Computed values

At the B1WC level, Ag2HgGeTe4 (I-4, tetragonal) ((001) plane strained biaxially by +0.75%) (remark: doubtful: the gap is so narrow that the bands may be crossed or inverted) shows a calculated band gap E_g of 0.09 eV. According to r²SCAN+SOC, Mg6NiPtPd4 (I4/mmm, tetragonal) (+0.8% uniaxial deformation along [001]) has a D(E) averaged from about 0.4 eV below to about 0.4 eV above E_F of 0.288 states/eV per atom. At the SevenNet-l3i5+D3(BJ) (machine-learned potential) level, Hf2PtSe3STe2 (Cm, monoclinic) (+3% biaxial strain in (001), no Poisson relaxation) (remark: without LO-TO splitting) shows a maximum zone-center phonon frequency (no LO-TO splitting) of 294 cm-1. According to HSE06, BaCa2La (P4/mmm, tetragonal) has a D(E) averaged from about 0.2 eV below to about 0.2 eV above E_F of 0.916 states/eV per atom and a Fermi-surface average of v_F of 2.434 10⁵ m/s. At the BEEF-vdW level, Mg2Pd2Ga (Immm, orthorhombic) shows a lowest optical-branch frequency at the BZ center (negative for an imaginary mode) of 65.15 cm-1. According to HSEsol, AgHfPd2 (P4/mmm, tetragonal) has a calculated band gap E_g of 0.00 eV. According to MACE-MPA-0 (machine-learned potential), NbCu5 (F-43m, cubic) (remark: without LO-TO splitting) has a maximum zone-center phonon frequency (no LO-TO splitting) of 345 cm-1. At the HSE06 level, cubic ZrC (+2% uniaxial deformation along [111]) shows a D(E) averaged from about 0.2 eV below to about 0.2 eV above E_F of 0.105 states/eV per atom, an energy relative to the unstrained structure of 6.936 meV per atom and a uniaxial stress (tension positive) of 8.528 GPa. At the PBEsol level, Hf3InB (Pm-3m, cubic) (remark: doubtful: two programs disagree under PBEsol) shows a resistivity ρ at 300 K of 49.3 μΩ·cm. At the BEEF-vdW level, CdHgSTe (Pm, monoclinic) shows a V/N of 32.3 Å³ per atom. At the SevenNet-l3i5 (machine-learned potential) level, MgCuF4 (P21/c, monoclinic) shows a lowest optical-branch frequency at the BZ center (negative for an imaginary mode) of 71.76 cm-1. According to r²SCAN, MoGeC2 (P3m1, trigonal) has a D(E) averaged from about 0.2 eV below to about 0.2 eV above E_F of 0.424 states/eV per atom. At the MACE-MPA-0 (machine-learned potential) level, TiRh5 (Cmmm, orthorhombic) shows a formation enthalpy of -0.41 eV/atom. According to r²SCAN+D3(BJ), Ga4SnGe3Se4 (Cm, monoclinic) (remark: doubtful: it includes the strain energy of another functional's geometry) has a ΔE_mix vs. R-3m GaGeSe and R-3m GaSnSe of 1.961 meV per atom. According to PBEsol, Mg6Zn2N (P4/mmm, tetragonal) has a lowest optical-branch frequency at the BZ center (negative for an imaginary mode) of 97.47 cm-1. At the SG4 level, Ra2SrCaBr8 (C2/m, monoclinic) (remark: doubtful: it includes the strain energy of another functional's geometry) shows a formation enthalpy of -2.14 eV/atom. At the PET-OMat-S (machine-learned potential) level, In4Al3Sb3As4 (R3m, rhombohedral) (in the unit cell of In4Ga3Sb3As4) (remark: without LO-TO splitting) shows a maximum zone-center phonon frequency (no LO-TO splitting) of 340 cm-1. At the MS2 level, Hf2ZrGa3Al6 (Fmmm, orthorhombic) shows a D(E) averaged from about 0.4 eV below to about 0.4 eV above E_F of 0.313 states/eV per atom. According to r²SCAN, AgBTeSe (I212121, orthorhombic) has a maximum phonon frequency at Γ (simulation cell) of 564.2 cm-1. At the PBEsol level, CsInZrF6 (C2, monoclinic) shows a lattice parameter along the a axis of 6.506 angstrom, a unit-cell edge length b of 11.30 angstrom, a calculated density of 3.551 g cm⁻³, a mean nearest-neighbour distance of 2.205 angstrom and an interaxial angle β in the conventional cell of 90.03 deg. At the r²SCAN level, MgCd2HgS4 (I-42m, tetragonal) ((001) plane strained biaxially by -1%) shows a lowest optical-branch frequency at the BZ center (negative for an imaginary mode) of 40.66 cm-1, an orientationally averaged electronic relative permittivity ε_r,∞ of 5.501 and an isotropically averaged refractive index n(λ → ∞) of 2.345. At the r²SCAN level, RuAgZn2 (P4/mmm, tetragonal) (in the unit cell of RuCuZn2) (remark: doubtful) shows a Fermi-surface average of v_F of 5.747 10⁵ m/s. According to HSE06, ordered In0.5Al0.5P (P-4m2, tetragonal) ((110) plane strained biaxially by +1.5%) has a calculated band gap E_g of 2.11 eV. When In0.5Al0.5P (alloy, F-43m) is measured, the smallest direct gap is 2.61 eV (film, 6e+17 carriers per cm³, p-type cladding layer in laser structure, photoreflectance). According to N12-SX, MgZn2SSe2 (I-4m2, tetragonal) ((100) plane strained biaxially by +1%) has a calculated E_g (direct) of 3.085 eV.